Simulation summary

Formula	Space group	Functional	Formation energy [eV/atom]
Ca9TeSe2C9	No. 189	r2SCAN	-0.77
In3ScO6	No. 148	PBEsol	-2.13